crystal; space group; method; extinction coefficient k of the film at 248 nm; thin-film refractive index (n) at λ = 248 nm
In5Ge; Cmmm; r2SCAN, with independent particles; 2.53; 0.30
PbNi(BO3)2; R-3; r2SCAN+U with the gap of HSE06, with independent particles; 0.58; 2.10
NaNdFeWO6; P21; r2SCAN+U with the gap of HSE06, with independent particles; 0.48; 2.81
As3Se4; C2/m; r2SCAN+rVV10, with independent particles; 2.26; 0.62
Ba3Fe2O6; I4/mmm; r2SCAN with the gap of HSE06, with independent particles; 1.18; 1.94
Hf2ZrC2; C2/m; r2SCAN, with independent particles; 1.64; 2.31
TiW3N4; Pm-3m; r2SCAN, with independent particles; 1.29; 1.64
distrontium rhodate; I4/mmm; r2SCAN, with independent particles; 0.87; 2.51